amorphous SiO2 with 4.1 OH per nm², carrying the product of O-H* + Mo(MeCp)(CO)2(NO) → O-Mo(CO)2(NO)* + MeCpH, reaction Mo(CO)2(NO)* + H2 → Mo(CO)(NO)(H2)* + CO, 1.45 nm² cell, gas at 10 Pa by transition-state theory on ωB97M-V//r2SCAN+rVV10 (remark: not checked against measurements; one patch of a glass that a learned potential made; the saddle may be that of another motion; the slab has a lower form) → Arrhenius activation energy of the reaction from the adsorbed state (250 °C) 1.18 eV, log10 of the rate constant of the reaction from the adsorbed state in s⁻¹ (250 °C) 1.8, log10 of the reverse rate constant in s⁻¹ (250 °C) 12.0, log10 of the reaction probability per collision (250 °C) -10.8
bare TiN(100), reaction [C2H3O2]* + Mo(CO)6 → [C2H3O2]Mo(CO)5* + CO at a full inhibitor layer of acetic acid (bound by AcOH → C2H3O2* + ½ H2; 5.6 per nm²), less one molecule per cell,, 1.78 nm² cell, gas at 10 Pa by transition-state theory on optB88-vdW//r2SCAN+rVV10 (remark: not checked against measurements; an upper limit; with estimated vibrations) → Arrhenius activation energy of the reaction from the adsorbed state (250 °C) 1.49 eV, log10 of the rate constant of the reaction from the adsorbed state in s⁻¹ (250 °C) -1.2, log10 of the reaction probability per collision (250 °C) -11.0
clean Cu(111) surface, reaction Ru(EtCp)2 → C14H17Ru* + H* (by C-H scission; Ru(EtCp)2 = bis(ethylcyclopentadienyl)ruthenium) at a full inhibitor layer of isopropanol (bound by iPrOH → C3H7O* + ½ H2; 3.4 per nm²), 1.48 nm² cell, gas at 10 Pa by transition-state theory on rev-vdW-DF2//r2SCAN+rVV10 (remark: not checked against measurements; the inhibitors move aside, over an unknown barrier; with estimated vibrations) → Arrhenius activation energy of the reaction from the adsorbed state (250 °C) 1.95 eV, log10 of the rate constant of the reaction from the adsorbed state in s⁻¹ (250 °C) -4.9, log10 of the reverse rate constant in s⁻¹ (250 °C) 7.5, log10 of the reaction probability per collision (250 °C) -18.9
HfO₂(1̄11) (monoclinic, hydroxylated, terminal OH 2.3/nm², bridging OH 2.3/nm²), reaction [C6H6N]* + MoCl5 → Cl* + [C6H6N]MoCl4 at a full inhibitor layer of aniline (bound by aniline + OH* → C6H6N* + H2O; 4.6 per nm²), 1.31 nm² cell, gas at 10 Pa by transition-state theory on rev-vdW-DF2//r2SCAN+rVV10 (remark: not checked against measurements; a higher saddle may lie on the way; an unconfirmed saddle; with estimated vibrations) → Arrhenius activation energy of the reaction from the adsorbed state (400 °C) 3.40 eV, log10 of the rate constant of the reaction from the adsorbed state in s⁻¹ (400 °C) -13.4, log10 of the reverse rate constant in s⁻¹ (400 °C) -18.6, log10 of the reaction probability per collision (400 °C) -27.0
clean W(110) surface, reaction Ta(NtBu)(NMe2)3 → C10H26N4Ta* + H* (by C-H scission; Ta(NtBu)(NMe2)3 = (tert-butylimido)tris(dimethylamido)tantalum) at a full inhibitor layer of aniline (bound by aniline → C6H6N* + ½ H2; 2.7 per nm²), less one molecule per cell,, 1.48 nm² cell, gas at 10 Pa by transition-state theory on r2SCAN+rVV10 (remark: not checked against measurements; its electronic state is in doubt; with estimated vibrations) → Arrhenius activation energy of the reaction from the adsorbed state (250 °C) 0.44 eV, log10 of the prefactor of the reaction from the adsorbed state in s⁻¹ (250 °C) 9.1, log10 of the rate constant of the reaction from the adsorbed state in s⁻¹ (250 °C) 4.9
clean Ru(0001) surface, reaction Hf(NMe2)4 → C8H23HfN4* + H* (by C-H scission; Hf(NMe2)4 = tetrakis(dimethylamido)hafnium) at a full inhibitor layer of 1-octanethiol (bound by OctSH → C8H17S* + ½ H2; 5.7 per nm²), less one molecule per cell,, 1.57 nm² cell, gas at 10 Pa by transition-state theory on rev-vdW-DF2//r2SCAN+rVV10 (remark: not checked against measurements; from a constrained structure, not a true saddle; the reference layer relaxed to a lower form; with estimated vibrations) → Arrhenius activation energy of the reaction from the adsorbed state (250 °C) 3.25 eV, log10 of the rate constant of the reaction from the adsorbed state in s⁻¹ (250 °C) -22.7, log10 of the reaction probability per collision (250 °C) -37.6